{"formula": "LiLa₂FeO₆", "sg": "R3̄, #148", "case": "Be_Fe, site fraction 1/4", "xc": "r²SCAN", "remark": "not the ground state; doubtful", "cell spin magnetic moment [μB]": 6}
{"formula": "Fr4RbBr5", "sg": "Immm", "case": "(001) surface, 12.8 Å film", "xc": "HISS", "calculated minimum direct energy gap [eV]": 4.919}